Calculated properties

- ZrCuSiP (P4/nmm), neutral Si-on-Cu antisite, 32-atom cell, from the pure elements: GGA-PBEsol formation energy E$_f$ 2.24 eV
- Nb$_2$S$_5$(010) slab (Pmmn), 7.5 Å thin film: GGA-PBE (remark: doubtful: it includes the strain energy of another functional's geometry) γ$_{surf}$ 0.31 J m-2
- rocksalt PbTe(001) slab, 6.4 Å thin film: PW91 (remark: doubtful: it includes the strain energy of another functional's geometry) γ$_{surf}$ 0.17 J m-2
- SnSiO$_4$ (C222$_1$): GGA-PBE (remark: doubtful: it includes the strain energy of another functional's geometry) formation energy -1.99 eV atom⁻¹
- baddeleyite-type TaNO(010) slab, 10.1 Å thin film: GGA-PBEsol E$_{vac}$ − E$_{VBM}$ 3.19 eV
- Ge$_2$SbGaTe$_5$ (P3m1), neutral Te on the Ga site (TeGa), cell size N$_{atoms}$ = 36: DFT-LDA electronic density of states near the Fermi level (within about 0.4 eV) 0.301 states/eV per atom
- TiGeO4 (I41/a), (001) surface, 10.2 Å film: LDA+U E$_{vac}$ − E$_{VBM}$ 7.63 eV
- Al$_2$GaInSb$_4$ (P222): MACE-MPA-0 (machine-learned potential) (remark: doubtful: the cell is unstable against strain in DFT) bulk modulus B$_0$ 48 GPa